Calculations on CuPdAgTa [P4/nmm] with EAM (force field) (remark: doubtful: it relaxed to a cell whose proportions differ from the given one's by over 8%) yield a mean atomic volume of 15.6 Å³/atom.
With DFT-PBEsol, we obtain for Mo substituting for W (next to 8 Nb) in ordered Ta₀.₂₅Nb₀.₇₅W [Pmmm] (25% Mo doping) an average DOS within approximately ±0.4 eV of the Fermi level of 0.696 states/eV per atom.
With DFT-r2SCAN, we obtain for the (11-20) surface of MgHfAs2 [R3m] (7.6 Å film) a surface energy γ of 0.94 J m⁻².
With HISS, we obtain for NbHfCS (11-20) [P-6m2] (thickness t = 6.6 Å) (remark: doubtful: it includes the strain energy of another functional's geometry) a surface energy γ of 2.37 J m⁻².